Computed values

[r2SCAN meta-GGA] La3NiS7Si (space group P1): elastic tensor component C24 = 2.7 GPa, elastic tensor component C25 = 3.9 GPa, elastic tensor component C26 = -1.6 GPa, elastic tensor component C34 = -3.5 GPa, elastic tensor component C35 = -3.7 GPa, elastic tensor component C36 = 1.5 GPa
[r2SCAN meta-GGA] AgGaGeS4 (space group P1): elastic tensor component C11 = 79.6 GPa, elastic tensor component C12 = 22.2 GPa, elastic tensor component C13 = 21.4 GPa, elastic tensor component C22 = 55.3 GPa, elastic tensor component C23 = 15.3 GPa, elastic tensor component C33 = 65.2 GPa
[r2SCAN meta-GGA] Zr4FeGa (space group P4/mcc): elastic tensor component C11 = 165 GPa, elastic tensor component C12 = 88.3 GPa, elastic tensor component C13 = 78.7 GPa, elastic tensor component C33 = 164 GPa, elastic tensor component C44 = 48.6 GPa, elastic tensor component C66 = 18.2 GPa
[r2SCAN meta-GGA] Li8NbO6 (space group P-1): elastic tensor component C24 = -0.4 GPa, elastic tensor component C25 = -23.3 GPa, elastic tensor component C26 = -4.2 GPa, elastic tensor component C34 = 2.8 GPa, elastic tensor component C35 = -11.4 GPa, elastic tensor component C36 = 3.2 GPa
[r²SCAN+rVV10] C8H8Br4 (space group P21/c): elastic tensor component C11 = 26.5 GPa, elastic tensor component C12 = 8.9 GPa, elastic tensor component C13 = 4.7 GPa, elastic tensor component C22 = 19.7 GPa, elastic tensor component C23 = 9.5 GPa, elastic tensor component C33 = 22.5 GPa
[r2SCAN meta-GGA] Ca2ScS3 (space group P-3m1): elastic tensor component C11 = 139 GPa, elastic tensor component C12 = 35.6 GPa, elastic tensor component C13 = 46.2 GPa, elastic tensor component C33 = 135 GPa, elastic tensor component C44 = 63.4 GPa, elastic tensor component C14 = 16.8 GPa
[r2SCAN meta-GGA] Ge2Ho2Os (space group C2/m): elastic tensor component C11 = 185 GPa, elastic tensor component C12 = 77.8 GPa, elastic tensor component C13 = 61.5 GPa, elastic tensor component C22 = 207 GPa, elastic tensor component C23 = 73.7 GPa, elastic tensor component C33 = 207 GPa
[r2SCAN meta-GGA] Ba3Rh2Sn4 (space group C2/m): elastic tensor component C11 = 53.3 GPa, elastic tensor component C12 = 42.2 GPa, elastic tensor component C13 = 24.4 GPa, elastic tensor component C22 = 90.0 GPa, elastic tensor component C23 = 22.0 GPa, elastic tensor component C33 = 102 GPa
[r²SCAN+rVV10] Zr3Bi2Sb (space group Cmcm): elastic tensor component C11 = 133 GPa, elastic tensor component C12 = 56.6 GPa, elastic tensor component C13 = 79.2 GPa, elastic tensor component C22 = 199 GPa, elastic tensor component C23 = 40.1 GPa, elastic tensor component C33 = 200 GPa
[r2SCAN meta-GGA] CuO8SmW2 (space group P-1): elastic tensor component C45 = 7.6 GPa, elastic tensor component C46 = -2.1 GPa, elastic tensor component C56 = 0.8 GPa
[r²SCAN+rVV10] La5SbTe5 (space group C2/m): elastic tensor component C11 = 86.4 GPa, elastic tensor component C12 = 12.7 GPa, elastic tensor component C13 = 31.8 GPa, elastic tensor component C22 = 132 GPa, elastic tensor component C23 = 13.4 GPa, elastic tensor component C33 = 89.3 GPa
[r²SCAN+rVV10] Rb2Sc2As2O (space group I4/mmm): elastic tensor component C11 = 116 GPa, elastic tensor component C12 = 50.6 GPa, elastic tensor component C13 = 12.5 GPa, elastic tensor component C33 = 45.3 GPa, elastic tensor component C44 = 12.0 GPa, elastic tensor component C66 = 73.5 GPa
[r2SCAN meta-GGA] C3N4Zr8 (space group C2/m): elastic tensor component C44 = 153 GPa, elastic tensor component C55 = 151 GPa, elastic tensor component C66 = 147 GPa, elastic tensor component C15 = 1.3 GPa, elastic tensor component C25 = -0.3 GPa, elastic tensor component C35 = 1.2 GPa
[r2SCAN meta-GGA] Sr2GdNbO6 (space group P21/c): elastic tensor component C44 = 76.0 GPa, elastic tensor component C55 = 66.8 GPa, elastic tensor component C66 = 81.9 GPa, elastic tensor component C15 = -1.5 GPa, elastic tensor component C25 = 8.4 GPa, elastic tensor component C35 = -9.8 GPa
[r2SCAN meta-GGA] Ca5GePt2 (space group I4/mcm): elastic tensor component C11 = 75.0 GPa, elastic tensor component C12 = 38.3 GPa, elastic tensor component C13 = 33.0 GPa, elastic tensor component C33 = 57.5 GPa, elastic tensor component C44 = 23.6 GPa, elastic tensor component C66 = 27.6 GPa
[r2SCAN meta-GGA] Cu8NiZn3 (space group Pm): elastic tensor component C44 = 26.9 GPa, elastic tensor component C55 = 87.9 GPa, elastic tensor component C66 = 90.4 GPa, elastic tensor component C15 = 0.7 GPa, elastic tensor component C25 = 0.1 GPa, elastic tensor component C35 = 0.8 GPa